DFT results

Calculations on Cd3Hg3Be5ZnS12 (P31m) (-1.5% biaxial strain in the (0001) plane) with GLLB-SC yield a directionally averaged hole effective mass (harmonic mean) of 0.528 m_0.

Calculations on Na2SnMoO6 (R-3) with DFT (PBEsol) yield a directionally averaged hole effective mass (harmonic mean) of 3.078 m_0.

With DFT (PBE), we obtain for inverse spinel Mg2SnO4 (Imma) (+4.5% shear strain between [010] and [001]) (remark: doubtful) a directionally averaged hole effective mass (harmonic mean) of 2.156 m_0.

With DFT (PBE), we obtain for ZrTi2VO8 (Cm) (remark: doubtful) a directionally averaged hole effective mass (harmonic mean) of 4.362 m_0.

Calculations on Li4H3O3I (P2_1/m) with LAK (remark: doubtful) yield a directionally averaged hole effective mass (harmonic mean) of 2.106 m_0.

Calculations on Mg4As2O9 (P-3) (P-3 chemical order, 67% hetero-pairs) with DFT (PBE) yield a directionally averaged hole effective mass (harmonic mean) of 2.371 m_0 and a ΔE relative to the P-3c1 ordered structure (50% unlike pairs) of 56.37 meV/atom.

With DFT (PBEsol), we obtain for an atomically thin sheet of Bi2S3 (bismuth sulfide) (uniaxial strain of +1.5% parallel to the shortest primitive vector) (remark: doubtful) a directionally averaged hole effective mass (harmonic mean) of 1.644 m_0.

With RPBE, we obtain for fluorite strontium chloride (Fm-3m) (with the lattice vectors of BaCl2) a directionally averaged hole effective mass (harmonic mean) of 1.429 m_0.

With r2SCAN meta-GGA, we obtain for ordered GaP0.8As0.2 (R3m) a directionally averaged hole effective mass (harmonic mean) of 0.227 m_0.

With rev-vdW-DF2, we obtain for GeBi3SbTe7 (P3m1) a directionally averaged hole effective mass (harmonic mean) of 0.080 m_0.

With DFT (PBEsol), we obtain for ordered W0.5Mo0.5Te2 (P-3m1) ((0001) biaxial strain, ε = -1.6%) a directionally averaged hole effective mass (harmonic mean) of 0.577 m_0.

With PBE+D3(BJ), we obtain for ScB5N6 (R32) (remark: doubtful) a directionally averaged hole effective mass (harmonic mean) of 2.703 m_0.

Calculations on Ag4TiS4 (I-42m) with optB88-vdW yield a directionally averaged hole effective mass (harmonic mean) of 1.277 m_0.

Calculations on YCu2InO4 (C2/m) with DFT-LDA (remark: doubtful) yield a directionally averaged hole effective mass (harmonic mean) of 3.103 m_0.

With rVV10, we obtain for ordered GeS0.5Se0.5 (Pmn2_1) a directionally averaged hole effective mass (harmonic mean) of 0.393 m_0, a Voigt–Reuss–Hill shear modulus of 17.08 GPa, an E_VRH of 42.91 GPa and a Poisson's ratio (Voigt–Reuss–Hill average) of 0.257.

Calculations on Cd2SeSO8 (Amm2) with PBEsol+U yield a directionally averaged hole effective mass (harmonic mean) of 1.579 m_0.

Calculations on PbZn4SeTe4 (R3m) with DFT (PBEsol) yield a directionally averaged hole effective mass (harmonic mean) of 0.318 m_0.

With DFT (PBE), we obtain for rutile-type CaBr2 (P42/mnm) a directionally averaged hole effective mass (harmonic mean) of 1.742 m_0.

With DFT (PBE), we obtain for GaInBN3 (P3m1) a directionally averaged hole effective mass (harmonic mean) of 0.383 m_0.

Calculations on As2O5 (Fdd2) (+2.4% biaxial strain in the (100) plane) with DFT (PBEsol) (remark: doubtful) yield a directionally averaged hole effective mass (harmonic mean) of 6.668 m_0.

With GLLB-SC, we obtain for In2GaP3 (P3m1) a directionally averaged hole effective mass (harmonic mean) of 0.203 m_0.

Calculations on Na2WO4 (sodium tungstate) (Fd-3m) (-1.5% uniaxial deformation along [111]) with DFT (PBEsol) yield a directionally averaged hole effective mass (harmonic mean) of 4.403 m_0, an energy relative to the unstrained structure of 0.670 meV/atom and a tension-positive uniaxial stress of -1.073 GPa.

With optB88-vdW, we obtain for SnGe3O8 (P2) (+1% uniaxial strain along [001]) (remark: doubtful) a directionally averaged hole effective mass (harmonic mean) of 0.619 m_0.

Calculations on MgZn2Te3 (Imm2) ((001) plane strained biaxially by +3%, remaining dimensions unchanged) with r2SCAN meta-GGA yield a directionally averaged hole effective mass (harmonic mean) of 0.294 m_0, an energy relative to the unstrained structure of 15.64 meV/atom and a direction-averaged in-plane stress σip (positive for tension) of 2.585 GPa.

Calculations on ZrSnGe4Si2O16 (Cm) (-1.6% uniaxial deformation along [001]) with DFT (PBEsol) yield a directionally averaged hole effective mass (harmonic mean) of 1.457 m_0, an energy relative to the unstrained structure of 2.408 meV/atom and a tension-positive uniaxial stress of -4.552 GPa.

With DFT (PBEsol), we obtain for ordered Hf0.5Ti0.5O2 (P2_1/m) (with the lattice vectors of HfZrO4) a directionally averaged hole effective mass (harmonic mean) of 1.487 m_0.

With TPSS, we obtain for an atomically thin sheet of SnBiInTe4 (+1.5% in-plane biaxial strain) a directionally averaged hole effective mass (harmonic mean) of 0.257 m_0.

With AM05, we obtain for ordered BaZr0.5Ti0.5O3 (Fm-3m) (+1.5% uniaxial deformation along [110]) a directionally averaged hole effective mass (harmonic mean) of 1.165 m_0.

With WC, we obtain for an atomically thin sheet of Bi2Te3 (bismuth telluride) a directionally averaged hole effective mass (harmonic mean) of 1.058 m_0.

In the lab, unstrained ZnTe (zinc blende, F-43m) shows a hole mass of 0.6 m_e (single value). With DFT (PBE), we obtain for ZnTe (zinc telluride) (F-43m) ((001) biaxial strain, ε = +2.4%) a directionally averaged hole effective mass (harmonic mean) of 0.161 m_0, an energy relative to the unstrained structure of 5.915 meV/atom and a direction-averaged in-plane stress σip (positive for tension) of 1.350 GPa.

Calculations on Cd2ZnTe3 (I-4m2) (-2% uniaxial strain along [001]) with DFT (PBEsol) yield a directionally averaged hole effective mass (harmonic mean) of 0.157 m_0, an energy relative to the unstrained structure of 1.209 meV/atom and a tension-positive uniaxial stress of -0.552 GPa.

With PW91, we obtain for ordered Mg0.2Cd0.2Zn0.6S (R3m) a directionally averaged hole effective mass (harmonic mean) of 0.560 m_0.